Simulation summary

Task: estimate the PW6B95-D3(BJ)//ωB97X-D3(BJ) result for gaseous Ni(C2H5)Cl2I (remark: spin-contaminated; a ground state's spin is unsure; a species has a lower, rearranged form).
Answer: energy of the singlet relative to the triplet 1.2 kJ/mol